Formula & Symmetry & System & Theory & Remark & Energy of formation [eV] \\
\hline
Zr$_2$Sn & I4/mcm & neutral V$_\text{Sn}$ center, supercell of 24 atoms, under zirconium-rich conditions & LDA & doubtful: it includes the strain energy of another functional's geometry & 2.01 \\
W$_2$ReO$_9$ & Cmmm & neutral V$_\text{O}$ center (site 4 of 4), 24-atom host supercell, chemical potentials taken from the elemental phases & PBEsol & - & 4.36 \\
Y2Ni4SnGe3 & P-4m2 & neutral Ge interstitial, 30-atom cell, from the pure elements & HSE06 & doubtful: it includes the strain energy of another functional's geometry & 2.22 \\
Sr2Ag4ZnSn3 & P-4m2 & neutral Ag vacancy (site 3 of 3), 30-atom cell, from the pure elements & PET-OMat-S (machine-learned potential) & - & 0.39 \\
TaVMn2Ir2Al2 & P-4m2 & neutral Al-on-Mn antisite, 32-atom cell, from the pure elements & r2SCAN & - & 1.04 \\
Pb$_2$SeTe & I4$_1$/amd & neutral Se$_\text{Pb}$ center, 32-atom host supercell, chemical potentials taken from the elemental phases & PBEsol & - & 1.96 \\
ScF3 & R-3c & neutral F vacancy, 32-atom cell, F-rich & SevenNet-0 (machine-learned potential) & doubtful & 5.56 \\
Sn3Si5C3Ge5 & Pm & neutral Si vacancy (site 2 of 5), 32-atom cell, from the pure elements & r2SCAN & - & 2.59 \\
TiIrSi & Pnma & neutral V$_\text{Si}$ center, 24-atom host supercell, chemical potentials taken from the elemental phases & r2SCAN & - & 3.23 \\
SnTeS$_4$ & - & neutral V$_\text{Sn}$ center in a sheet, 36-atom host supercell, chemical potentials taken from the elemental phases & HSE06 & doubtful: it includes the strain energy of another functional's geometry & 4.10 \\
Ni$_2$HfGe$_2$ & I4/mmm & neutral V$_\text{Ni}$ center, 25-atom host supercell, chemical potentials taken from the elemental phases & AM05 & doubtful: it includes the strain energy of another functional's geometry & 0.47 \\
Hf$_3$Sn$_2$S$_3$Se$_7$ & P3m1 & neutral S$_\text{Sn}$ center (site 2 of 2), 45-atom host supercell, chemical potentials taken from the elemental phases & LDA & doubtful: it includes the strain energy of another functional's geometry & 1.35 \\
MgCd$_2$Zn$_5$O$_8$ & Pm & neutral O$_\text{i}$ center, 32-atom host supercell, chemical potentials taken from the elemental phases & HSE06 & - & 1.66 \\
Hf$_2$TiS$_5$Se & - & neutral V$_\text{S}$ center (site 3 of 5) in a sheet, 27-atom host supercell, chemical potentials taken from the elemental phases & r²SCAN+D3(BJ)-ATM & doubtful & 3.23 \\
Mg$_3$AgIn & Pm$\bar{3}$m & neutral V$_\text{Mg}$ center (14-fold site), 30-atom host supercell, chemical potentials taken from the elemental phases & PET-OMAD-S (machine-learned potential) & - & 0.15 \\
CrPd$_{14}$Te & P4/mmm & neutral V$_\text{Pd}$ center (site 5 of 5), 32-atom host supercell, chemical potentials taken from the elemental phases & PET-OMat-S (machine-learned potential) & - & 1.00 \\
Y2Pt3PdGa2 & P3m1 & neutral Pt vacancy (next to 3 Ga, 4 Pt and 4 Y), 32-atom cell, from the pure elements & r²SCAN+rVV10 & doubtful: it includes the strain energy of another functional's geometry & 1.81 \\
AgCu2 & I4/mmm & neutral Ag-on-Cu antisite, 27-atom cell, Cu-rich & r²SCAN+D4 & - & -0.13 \\
Ca$_4$PtBiO & I4mm & neutral Ca$_\text{Bi}$ center, 35-atom host supercell, chemical potentials taken from the elemental phases & r2SCAN & - & 4.70 \\
LiScTi$_2$O$_6$ & Pmc2$_1$ & neutral Ti$_\text{Sc}$ center, 40-atom host supercell, chemical potentials taken from the elemental phases & vdW-DF-cx & doubtful: it includes the strain energy of another functional's geometry & 2.31 \\
Ga$_4$P$_3$Sb & P3m1 & neutral V$_\text{P}$ center (site 1 of 3), 32-atom host supercell, chemical potentials taken from the elemental phases & PBEsol & doubtful & 1.78 \\
LaAu$_4$Ga$_3$ & P4/mmm & neutral Au$_\text{i}$ center, 32-atom host supercell, chemical potentials taken from the elemental phases & PBEsol & - & 0.09 \\
Zr3PtNiAuZn3 & P3 & neutral Au-on-Zr antisite, 27-atom cell, from the pure elements & LDA & doubtful: it includes the strain energy of another functional's geometry & 1.82 \\
Hg3Zn5S3Se5 & P3m1 & neutral S vacancy (site 3 of 3), 48-atom cell, from the pure elements & PBEsol & - & 1.68 \\